Computed values

HSE06 predicts that Sn₄CGe₃ in P3m1 has a mean atomic volume of 25.3 Å³/atom.
mBEEF predicts that Ca2RuIrO6 in C2/m has a mean atomic volume of 11.4 Å³/atom.